Simulation summary

compound & space group & system & method & remark & result & observed \\
\hline
WMoS$_{2}$Se$_{2}$ & P3m1 & external pressure of 1.5 GPa & WC & - & hole effective mass (harmonic mean over directions) 0.730 m_0 & - \\
Sr$_{2}$HfZrO$_{6}$ & Amm2 & - & DFT-PBE & doubtful & hole effective mass (harmonic mean over directions) 1.478 m_0 & - \\
trigonal K$_{3}$NaCr$_{2}$O$_{8}$ & - & - & PBE+U & doubtful & hole effective mass (harmonic mean over directions) 4.578 m_0 & - \\
GaIn$_{2}$BN$_{4}$ & Pm & - & DFT-PBE & - & hole effective mass (harmonic mean over directions) 0.279 m_0 & - \\
vacancy-ordered double perovskite potassium hexachlorotitanate & Fm$\bar{3}$m & - & MS2 & doubtful & hole effective mass (harmonic mean over directions) 1.439 m_0 & - \\
Na$_{2}$Li$_{2}$OTe & R3m & - & DFT-r2SCAN & doubtful & hole effective mass (harmonic mean over directions) 0.569 m_0 & - \\
BeHgZn₂Te₄ & Pm & - & DFT-PBEsol & - & hole effective mass (harmonic mean over directions) 0.196 m_0 & - \\
InAlO3 & I4/mcm & - & mBJ & doubtful & hole effective mass (harmonic mean over directions) 2.303 m_0 & - \\
SnSi6C7 & R3m & +3% uniaxial strain along [11-20] & DFT-r2SCAN & - & hole effective mass (harmonic mean over directions) 0.594 m_0 & - \\
6H-SiC & P63mc & +1% biaxial strain in the (0001) plane & GFN1-xTB (tight binding) & - & hole effective mass (harmonic mean over directions) 0.885 m_0; strain energy 3.404 meV per atom; mean in-plane stress (negative in compression) 4.753 GPa & SiC (6H, P63mc): hole mass = 1 m_e (p-type, Hall measurements) \\
Mg$_{3}$Pb$_{3}$S$_{4}$Se$_{2}$ & Cm & - & WC & - & hole effective mass (harmonic mean over directions) 0.495 m_0 & - \\
Sr$_{2}$MgGe$_{2}$O$_{7}$ melilite & - & +1% uniaxial deformation along [001], cell otherwise fixed & DFT-r2SCAN & doubtful & hole effective mass (harmonic mean over directions) 6.295 m_0 & - \\
silica & Fd$\bar{3}$m & - & DFT-PBEsol & doubtful & hole effective mass (harmonic mean over directions) 1.549 m_0 & - \\
zinc metasilicate & Ibam & uniaxial [010] strain of +1% & DFT (LDA) & - & hole effective mass (harmonic mean over directions) 1.642 m_0 & - \\
open-framework Si (Si24) & Cmcm & - & r²SCAN+rVV10 & - & hole effective mass (harmonic mean over directions) 0.295 m_0 & Si (Fd-3m): hole mass = 0.56 m_e (averaged value) \\
InNbO4 & P-4m2 & at 4 GPa & DFT (LDA) & - & hole effective mass (harmonic mean over directions) 1.513 m_0 & - \\